Computed values

chalcopyrite AgInTe2 by phonons at Γ and the response to a field (r2SCAN+rVV10) => static relative permittivity supplied to AMSET 12.1, polar phonon effective energy ħω_eff 20 meV
V2O5 (P4/n), temperature: 900, bands: hse06, carriers: electrons, doping: 19 by phonons at Γ and the response to a field (r2SCAN+rVV10) => static relative permittivity supplied to AMSET 43.1, polar phonon effective energy ħω_eff 90 meV
CsInSb2As2 (C222_1), temperature: 600, bands: hse06, carriers: electrons, doping: 19 by phonons at Γ and the response to a field (r2SCAN+rVV10) => static relative permittivity supplied to AMSET 11.3, polar phonon effective energy ħω_eff 12 meV
TeSe2 (C2) by phonons at Γ and the response to a field (r2SCAN+rVV10) => static relative permittivity supplied to AMSET 19.8, polar phonon effective energy ħω_eff 17 meV
Co3IrGe3Sb6Te3 (R-3), temperature: 300, bands: hse06, carriers: electrons, doping: 19 by phonons at Γ and the response to a field (r2SCAN) => static relative permittivity supplied to AMSET 31.3, polar phonon effective energy ħω_eff 25 meV
stannite Cu2HgSiTe4 (I-42m), temperature: 600, bands: hse06, carriers: electrons, doping: 19 by phonons at Γ and the response to a field (r2SCAN) => static relative permittivity supplied to AMSET 17.4, polar phonon effective energy ħω_eff 12 meV
HgTe6 (C2), temperature: 300, bands: hse06, carriers: holes, doping: 19 by phonons at Γ and the response to a field (r2SCAN+rVV10) => static relative permittivity supplied to AMSET 43.1, polar phonon effective energy ħω_eff 11 meV
Cd2Se3S (P21), temperature: 600, bands: hse06, carriers: holes, doping: 19 by phonons at Γ and the response to a field (r2SCAN+rVV10) => static relative permittivity supplied to AMSET 15.0, polar phonon effective energy ħω_eff 19 meV
Mg3Bi2 (I-42d), temperature: 900, bands: hse06, carriers: holes, doping: 19 by phonons at Γ and the response to a field (r2SCAN) => static relative permittivity supplied to AMSET 15.7, polar phonon effective energy ħω_eff 27 meV
Mg2Sb2Te5 (P-3m1), temperature: 900, bands: hse06, carriers: holes, doping: 19 by phonons at Γ and the response to a field (r2SCAN) => static relative permittivity supplied to AMSET 57.7, polar phonon effective energy ħω_eff 21 meV
Ba2AgAsTe (P6_3/mmc), temperature: 300, bands: hse06, carriers: holes, doping: 19 by phonons at Γ and the response to a field (r2SCAN+rVV10) => static relative permittivity supplied to AMSET 16.0, polar phonon effective energy ħω_eff 18 meV
In4Se3 (Pnnm), temperature: 600, bands: hse06, carriers: electrons, doping: 19 by phonons at Γ and the response to a field (r2SCAN) => static relative permittivity supplied to AMSET 25.8, polar phonon effective energy ħω_eff 15 meV
Ba2ZnN2 (I4/mmm), temperature: 600, bands: hse06, carriers: holes, doping: 19 by phonons at Γ and the response to a field (r2SCAN) => static relative permittivity supplied to AMSET 28.6, polar phonon effective energy ħω_eff 36 meV
Be3P2 (P213), temperature: 300, bands: hse06, carriers: electrons, doping: 19 by phonons at Γ and the response to a field (r2SCAN+rVV10) => static relative permittivity supplied to AMSET 18.1, polar phonon effective energy ħω_eff 65 meV
CuAu3Ga2Al2Te8 (P2) by phonons at Γ and the response to a field (r2SCAN+rVV10) => static relative permittivity supplied to AMSET 11.4, polar phonon effective energy ħω_eff 18 meV
ZrIBr (Cm), temperature: 900, bands: hse06, carriers: holes, doping: 19 by phonons at Γ and the response to a field (r2SCAN) => static relative permittivity supplied to AMSET 10.1, polar phonon effective energy ħω_eff 28 meV